Computed values

| Compound | Space group | Method | Electron effective mass [m_e] |
|---|---|---|---|
| ZrSnO4 | Pc | PBE | 0.53 |
| YSc3InN5 | Cmcm, #63 | PBE | 0.30 |